Computed values

r2SCAN+rVV10 predicts that one Xe atom in non-crystalline SiO$_2$ (bottleneck geometry for a single cell: centre to nearest atom of the empty glass 2.59 Å, ring composition 9 Si and 9 O, shortest guest–glass separation Xe···O 2.93 Å) (remark: not checked against measurements; a learned potential made the glass) has a barrier to permeation (highest point of the easiest path through the glass, relative to the free gas) of 0.70 eV, a barrier to diffusion (highest point of the easiest path through the glass, relative to the lowest site) of 1.08 eV and a zero-point correction to the barrier to permeation of 0.01 eV.
PBE0-D3(BJ) on r2SCAN+rVV10 geometries gives one Ar atom in organosilica glass (SiCOH) with Si:CH3 = 3:2 (model composition Si$_{27}$C$_{18}$O$_{45}$H$_{54}$) (single-cell bottleneck, center-to-nearest-atom distance 1.71 Å in the pristine glass, closest approach 2.58 Å between Ar and H) (remark: not checked against measurements; the glass is a bond-switching model) a barrier to permeation (highest point of the easiest path through the glass, relative to the free gas) of -0.02 eV and a barrier to diffusion (highest point of the easiest path through the glass, relative to the lowest site) of 0.16 eV.